{"compound": "hcp Cu(11-20)", "system": "5.1 Å thin film", "method": "PBE", "vacuum work function [eV]": 4.37, "expt.": "Cu (Fm-3m): work function 4.59 eV"}
{"compound": "β-GaS", "system": "2D sheet, 2-layer stack", "method": "r2SCAN+D3(BJ)", "ionization potential [eV]": 6.16, "expt.": "GaS (P63/mmc): ionisation energy 6.5 eV"}
{"compound": "HfZr2TiN4", "space_group": "#123", "system": "V_Hf^×, cell size N_atoms = 32", "method": "r2SCAN+rVV10", "density of states within about 0.4 eV of the Fermi energy [states/eV per atom]": 0.357}
{"compound": "Cd2YBiO4Br2", "space_group": "#6", "method": "PBEsol", "D_calc [g/cc]": 5.894, "nearest-neighbor distance averaged over all atoms [Å]": 2.274, "a-axis lattice constant [Å]": 6.579, "b [Å]": 4.180, "cell length c [Å]": 7.651, "conventional unit-cell parameter β [°]": 91.80}
{"compound": "SnPtTe4", "system": "(110) surface slab, approximately 11 Å thick, {100} in cubic notation, with hafnium replacing the outermost platinum", "method": "r2SCAN", "ionization potential [eV]": 5.05}
{"compound": "CdSiBi2(110)", "space_group": "#122", "system": "9.2 Å thin film", "method": "r2SCAN", "calculated Eg [eV]": 0.16}
{"compound": "rock salt ZrN", "space_group": "#225", "system": "Hf_Zr, 1/16 substitution", "method": "PET-OMat-S (machine-learned potential)", "substitution energy E_sub [eV]": -0.04}
{"compound": "La3Pt3Bi4", "space_group": "#220", "system": "Pt_Bi^×, 40-site supercell, all Δμ = 0 relative to the elemental phases", "method": "PET-OMAD-S (machine-learned potential)", "E_f [eV]": 1.02}
{"compound": "Hf2ZrSe5Te", "space_group": "P3m1", "system": "Sb substituting for Te, 1 in 4", "method": "SevenNet-0 (machine-learned potential)", "remark": "doubtful: it includes the strain energy of another functional's geometry", "substitution energy E_sub [eV]": 1.24}
{"compound": "Nb5Te4(001)", "space_group": "#87", "system": "3.6 Å thin film", "method": "PBE", "density of states within about 0.2 eV of the Fermi energy [states/eV per atom]": 0.705}
{"compound": "CuIn2", "space_group": "C2/m", "method": "PBEsol", "density of states within about 0.2 eV of the Fermi energy [states/eV per atom]": 0.332, "mean magnitude of the group velocity on the Fermi surface [10⁵ m/s]": 10.69}
{"compound": "TaNbWS6", "space_group": "#8", "system": "2D sheet, 1 monolayer", "method": "PBE+D3(BJ)", "nearest-neighbor distance averaged over all atoms [Å]": 2.440, "thickness d from the bottommost to the topmost atom [Å]": 3.176, "a-axis lattice constant [Å]": 3.261, "b [Å]": 16.98}
{"compound": "W2Mo(10-10)", "space_group": "#164", "system": "11.5 Å thin film", "method": "LDA", "density of states within about 0.2 eV of the Fermi energy [states/eV per atom]": 0.664}
{"compound": "Cd2ZnS3", "space_group": "Cmc21", "system": "neutral Cd-on-Zn antisite, 24-atom cell, from the pure elements", "method": "PBE", "E_f [eV]": 0.35}
{"compound": "Ni2GaBi(100)", "space_group": "#31", "system": "4.0 Å thin film", "method": "PBE", "remark": "doubtful: the k-mesh, or the interpolation on it, may be too coarse", "density of states within about 0.2 eV of the Fermi energy [states/eV per atom]": 0.766}
{"compound": "Zr2NbCN2", "space_group": "#44", "method": "LDA", "density of states within about 0.2 eV of the Fermi energy [states/eV per atom]": 0.332}